First-principles data

the gas-phase ligand exchange Ir(MeCp)(chd) + AlCl3 → Ir(chd)Cl + Al(MeCp)Cl2 (chd: 1,3-cyclohexadiene) was studied in PBE0-D3(BJ)//ωB97X-D3(BJ) (remark: not checked against measurements), where its TS enthalpy at 298 K relative to separated reactants (singlet pathway, step 1 of 2) equals 6.7 kJ/mol.
the Pt(111) slab with a single In-for-Pt substitution at 4.6 Å depth was studied in BEEF-vdW on rescaled rev-vdW-DF2 geometries (remark: the same calculation in rev-vdW-DF2 missed its lab check on pure metals), where its E_subst for In replacing Pt, with μ(In) = E(InH₃, gas) − (3/2)E(H₂, gas) and μ(Pt) = E(solid Pt) per atom equals -3.42 eV.
Within rev-vdW-DF2, NH₃* → NH₂* + H* on Ru(101̄5) precovered with 8.9 O/nm² (supercell area of 1.35 nm²) (remark: this method missed its lab check on clean surfaces' barriers; the layer rearranges into a higher form than its reference, and a lower one may exist; the barrier may be too high, as the path starts above the reactants' lowest state; the search may have missed a lower arrangement of the layer) is found to have an energy barrier for the surface reaction from the adsorbed initial state of 1.72 eV and a reverse activation barrier from the separately adsorbed products of 1.07 eV.
A C atom (bonded to H and 2 C, and to Rh of the surface; one of 3 alike) of intact adsorbed pyridine on clean Rh(111) (coverage 1.01 × 10¹⁴ cm⁻²) was studied in r²SCAN+rVV10, where its d(C–H) equals 1.09 Å, its shortest C-C bond distance equals 1.43 Å, its d_max(C–C) equals 1.46 Å, its C(adsorbate)-Rh(surface) bond distance equals 2.17 Å and its height relative to the topmost heavy atom of the surface before adsorption equals 2.2 Å.
C₂F₄⁺ formation from gas-phase CHF₂CF₂ (e⁻ + CHF₂CF₂ → C₂F₄⁺ + H + 2e⁻) (parent molecule: 1,1,2,2-tetrafluoroethyl radical) was studied in ωB97M-V//ωB97X-D3(BJ) (remark: not checked against measurements), where its thermochemical threshold at 0 K equals 11.85 eV.
F on O's site in amorphous In-Zn oxide (In:Zn = 1:2) (charge +1, as a fluoride ion, with F bonded to Zn at 1.96 Å, Zn at 2.00 Å, Zn at 2.07 Å) was studied in r2SCAN (remark: a learned potential made the glass), where its highest defect-mode frequency in the harmonic, fixed-host approximation equals 431 1/cm and its Bader charge on that F atom equals -0.78 e.
Within optB88-vdW//rev-vdW-DF2, the reaction SiH2N(C(CH3)(NCH3))(CH3)* → Me-amd* + SiH2* on Sc/Si-terminated ScSi(010) (axes c < a < b) (Me-amd: N,N'-dimethylacetamidinate) (remark: the same calculation in rev-vdW-DF2 missed its lab check; the program warned about an electronic state) is found to have an energy barrier for the surface reaction from the adsorbed initial state of 0.05 eV.
aqueous germanium–germanium bond oxidation in the GeH₂(GeH₃)–GeH₃ cluster model of Ge with ClO⁻ as the oxidant (oxidation in a single elementary step, 1 molar etchant, 3 more waters included explicitly) was studied in PBE0-D3(BJ)/SMD//B3LYP-D4 (remark: this method missed its lab check), where its Gibbs free energy of association of the separated reactants into the reactant complex at 25 °C equals 29.1 kJ/mol, its Gibbs energy of the transition state relative to the separated reactants (2 Ge-O bonds form, Ge-Ge breaks and O-Cl breaks, 25 °C) equals 113.7 kJ/mol and its ΔG(separated reactants → product complex) at 25 °C equals -289.0 kJ/mol.